DFT results

[r²SCAN+rVV10 and r²SCAN] Sr2Ca2BiSbO [I4mm]: C11 = 98.9 GPa, C12 = 31.5 GPa, C13 = 23.4 GPa, C33 = 88.2 GPa, C44 = 28.2 GPa, C66 = 52.0 GPa
[r²SCAN+rVV10 and r²SCAN] ordered Cd₀.₇₅Zn₀.₂₅Te [I-42m, #121]: C11 = 57.9 GPa, C12 = 38.7 GPa, C13 = 38.7 GPa, C33 = 57.5 GPa, C44 = 22.0 GPa, C66 = 22.2 GPa
[r²SCAN+rVV10 and r²SCAN] GaMgAgTe₃ [Cm, #8]: C11 = 73.1 GPa, C12 = 28.8 GPa, C13 = 35.4 GPa, C22 = 65.4 GPa, C23 = 34.7 GPa, C33 = 64.2 GPa
[r2SCAN] Be₂ZnSe₃ [Cc, #9]: C44 = 40.7 GPa, C55 = 39.8 GPa, C66 = 49.6 GPa, C15 = 13.2 GPa, C25 = -12.4 GPa, C35 = 0.8 GPa
[r²SCAN+rVV10 and r²SCAN] In₂Ag₂SeS₃ [C2, #5]: C11 = 77.9 GPa, C12 = 53.4 GPa, C13 = 47.2 GPa, C22 = 67.1 GPa, C23 = 53.9 GPa, C33 = 76.8 GPa
[r2SCAN] AlCuTeS [Cc, #9]: C46 = -1.0 GPa
[r2SCAN] SrBiO3 [R3]: C11 = 168 GPa, C12 = 107 GPa, C13 = 58.8 GPa, C33 = 112 GPa, C44 = 40.9 GPa, C14 = -0.6 GPa
[r²SCAN and HSE06] europium calcium oxyborate [Cm, #8]: C44 = 29.4 GPa, C55 = 43.5 GPa, C66 = 49.1 GPa, C15 = 0.0 GPa, C25 = -1.7 GPa, C35 = 3.3 GPa
[r²SCAN and PBEsol+U] RuMg₂O₄ [P4₁22, #91]: C11 = 275 GPa, C12 = 94.5 GPa, C13 = 131 GPa, C33 = 214 GPa, C44 = 81.6 GPa, C66 = 50.0 GPa
[r²SCAN and HSE06] Y₁₃Gd₃O₂₄ [C2, #5]: C11 = 238 GPa, C12 = 111 GPa, C13 = 92.5 GPa, C22 = 219 GPa, C23 = 112 GPa, C33 = 239 GPa
[r2SCAN] SnAg₃F₇ [Cm, #8]: C46 = 2.0 GPa
[r2SCAN] gamma-barium pentafluoroaluminate: C11 = 122 GPa, C12 = 48.6 GPa, C13 = 49.9 GPa, C22 = 63.7 GPa, C23 = 41.2 GPa, C33 = 112 GPa
[r2SCAN] SrAl₂P₂O₈F₂ [P2₁2₁2₁, #19]: C11 = 207 GPa, C12 = 74.1 GPa, C13 = 63.3 GPa, C22 = 215 GPa, C23 = 68.2 GPa, C33 = 210 GPa
[r²SCAN+U and HSE06] V₂HfSr₃O₉ [C2, #5]: C46 = 8.2 GPa
[r2SCAN] ZnCu₂SiSe₂S₂ [C2, #5]: C11 = 125 GPa, C12 = 65.7 GPa, C13 = 49.6 GPa, C22 = 109 GPa, C23 = 65.3 GPa, C33 = 123 GPa
[r²SCAN+rVV10 and r²SCAN] TiPb₉O₁₁ [P4, #75]: C16 = -31.2 GPa